DFT results

With LDA, we obtain for Fe5SiB2 (space group I4/mcm) a reflectivity at 58.4 nm (TDDFT) of 21.9 %, a reflectivity at 30.4 nm (TDDFT) of 0.90 %, a TDDFT absorption depth at 58.4 nm of 7.4 nm and a TDDFT absorption depth at 30.4 nm of 22.6 nm.
With r²SCAN, we obtain for Ag3AsMo3O13 (space group R-3m, no. 166) a reflectivity at 58.4 nm (TDDFT) of 3.8 %, a reflectivity at 30.4 nm (TDDFT) of 0.42 %, a TDDFT absorption depth at 58.4 nm of 12.0 nm and a TDDFT absorption depth at 30.4 nm of 19.6 nm.
Calculations on Ag2Li2Na (space group P4/mmm, no. 123) with r²SCAN yield a reflectivity at 58.4 nm (TDDFT) of 0.70 %, a reflectivity at 30.4 nm (TDDFT) of 0.25 %, a TDDFT absorption depth at 58.4 nm of 30.7 nm and a TDDFT absorption depth at 30.4 nm of 24.9 nm.
With LDA, we obtain for V3S4 (space group C2/m) a reflectivity at 58.4 nm (TDDFT) of 26.8 %, a reflectivity at 30.4 nm (TDDFT) of 0.12 %, a TDDFT absorption depth at 58.4 nm of 10.0 nm and a TDDFT absorption depth at 30.4 nm of 45.0 nm.
With r²SCAN, we obtain for Ca2GdO6Ru (space group P21/c, no. 14) a reflectivity at 58.4 nm (TDDFT) of 4.27 %, a reflectivity at 30.4 nm (TDDFT) of 3.29 %, a TDDFT absorption depth at 58.4 nm of 11.2 nm and a TDDFT absorption depth at 30.4 nm of 12.6 nm.
Calculations on Sc5Ge3 (space group P63/mcm) with r²SCAN yield a reflectivity at 58.4 nm (TDDFT) of 1.5 %, a reflectivity at 30.4 nm (TDDFT) of 2.67 %, a TDDFT absorption depth at 58.4 nm of 101.4 nm and a TDDFT absorption depth at 30.4 nm of 8.1 nm.
Calculations on Mn3Fe3(PO4)4 (space group P-1) with r²SCAN yield a reflectivity at 58.4 nm (TDDFT) of 11.3 %, a reflectivity at 30.4 nm (TDDFT) of 0.87 %, a TDDFT absorption depth at 58.4 nm of 7.1 nm and a TDDFT absorption depth at 30.4 nm of 18.9 nm.
With LDA, we obtain for CFe2Sc2Si2 (space group C2/m, no. 12) a reflectivity at 58.4 nm (TDDFT) of 7.8 %, a reflectivity at 30.4 nm (TDDFT) of 2.1 %, a TDDFT absorption depth at 58.4 nm of 18.3 nm and a TDDFT absorption depth at 30.4 nm of 11.2 nm.